Computed values

Formula; Symmetry; Case; Theory; Remark; Result
TaRuGe; P-6m2; (11-20) surface, 10.6 Å film; r2SCAN; -; density of electronic states g(E) within roughly 0.2 eV on either side of the Fermi level 0.773 states/eV per atom
Au3Cu7; C2/m; (100) surface, 13.3 Å film; HSEsol; doubtful; density of electronic states g(E) within roughly 0.2 eV on either side of the Fermi level 0.196 states/eV per atom
cubic Ca₂AgIn; Fm3̄m; (110) surface plane, 10.5 Å slab; r2SCAN; -; density of electronic states g(E) within roughly 0.2 eV on either side of the Fermi level 0.665 states/eV per atom
tetragonal Ti₄NbGe₃; I4/mcm; (100) surface plane, 10.0 Å slab; HSE06; -; density of electronic states g(E) within roughly 0.2 eV on either side of the Fermi level 0.655 states/eV per atom
hexagonal Mn₃Ge; P6₃/mmc; (101̄1) surface plane, 15.0 Å slab; HISS; -; "density of electronic states g(E) within roughly 0.2 eV on either side of the Fermi level 0.376 states/eV per atom; spin polarization near EF -22.94 %; maximum atom-resolved spin moment 3.964 μB"
CrIr2Rh; I-4m2; -; HSE06; -; "density of electronic states g(E) within roughly 0.2 eV on either side of the Fermi level 0.608 states/eV per atom; spin polarization near EF 26.26 %; maximum atom-resolved spin moment 3.205 μB"
monoclinic Ru₂Si; C2/m; (001) surface plane, 16.2 Å slab; PBEsol; -; density of electronic states g(E) within roughly 0.2 eV on either side of the Fermi level 0.712 states/eV per atom
monoclinic Ni₃Bi₂Te₂; C2/m; (110) surface plane, 11.3 Å slab; vdW-DF3-opt1; -; density of electronic states g(E) within roughly 0.2 eV on either side of the Fermi level 0.565 states/eV per atom
tetragonal Sc₂IrAl; P4/mmm; (110) surface plane, 11.6 Å slab; r2SCAN+rVV10; -; density of electronic states g(E) within roughly 0.2 eV on either side of the Fermi level 0.555 states/eV per atom
tetragonal La₂SbO₂; I4/mmm; (101) surface plane, 11.5 Å slab; LDA; -; density of electronic states g(E) within roughly 0.2 eV on either side of the Fermi level 0.103 states/eV per atom
MgSnP; -; (10-11) film, about 8 Å thick, orientation given in the ordered crystal's axes, with silicon in place of the outermost tin; PBEsol; -; density of electronic states g(E) within roughly 0.2 eV on either side of the Fermi level 0.489 states/eV per atom
PrAgPb; P63mc; -; PBEsol+SOC; not the ground state; "density of electronic states g(E) within roughly 0.2 eV on either side of the Fermi level 2.532 states/eV per atom; maximum atom-resolved spin moment 1.986 μB; maximum absolute local orbital moment 1.623 μB"
Ti2CSb; P63/mmc; (10-10) surface, 13.9 Å film; HSE06; -; density of electronic states g(E) within roughly 0.2 eV on either side of the Fermi level 0.572 states/eV per atom
trigonal HfNb₂C₃; P3̄m1; (101̄0) surface plane, 11.0 Å slab; r2SCAN; -; density of electronic states g(E) within roughly 0.2 eV on either side of the Fermi level 0.255 states/eV per atom
tetragonal SrMg₂AuGa; I4mm; -; TM; -; density of electronic states g(E) within roughly 0.2 eV on either side of the Fermi level 0.642 states/eV per atom
V3Mo2Ru; Cmmm; (010) surface, 12.8 Å film; PBEsol; -; density of electronic states g(E) within roughly 0.2 eV on either side of the Fermi level 0.779 states/eV per atom
tetragonal IrZn₈; I4/mmm; (100) surface plane, 4.1 Å slab; HSE06; -; density of electronic states g(E) within roughly 0.2 eV on either side of the Fermi level 0.294 states/eV per atom
SrAg₂In₅; -; (010) film, about 12 Å thick, orientation given in the ordered crystal's axes, with gallium in place of the outermost indium; r2SCAN; -; density of electronic states g(E) within roughly 0.2 eV on either side of the Fermi level 0.373 states/eV per atom
hexagonal SrIn₅; P6/mmm; (101̄0) surface plane, 9.0 Å slab; TM; -; density of electronic states g(E) within roughly 0.2 eV on either side of the Fermi level 0.461 states/eV per atom
tetragonal CaIrCoSi₂; I4̄m2; (100) surface plane, 5.9 Å slab; HSEsol; -; density of electronic states g(E) within roughly 0.2 eV on either side of the Fermi level 0.502 states/eV per atom
AgAl3; Pmmn; (100) surface, 8.7 Å film; PBEsol; -; density of electronic states g(E) within roughly 0.2 eV on either side of the Fermi level 0.380 states/eV per atom
Ti₆NiAs₂; -; (10-10) film, about 12 Å thick, orientation given in the ordered crystal's axes, with zirconium in place of the outermost titanium; HSE06; -; "density of electronic states g(E) within roughly 0.2 eV on either side of the Fermi level 0.455 states/eV per atom; spin polarization near EF 8.42 %; maximum atom-resolved spin moment 0.444 μB"
Co2PdNi2; R-3m; (10-11) surface, 6.6 Å film; PBEsol; -; "density of electronic states g(E) within roughly 0.2 eV on either side of the Fermi level 1.544 states/eV per atom; spin polarization near EF -73.58 %; maximum atom-resolved spin moment 1.903 μB"
Sc3Te2Se2; C2/m; (001) surface, 13.6 Å film; r2SCAN; -; density of electronic states g(E) within roughly 0.2 eV on either side of the Fermi level 0.360 states/eV per atom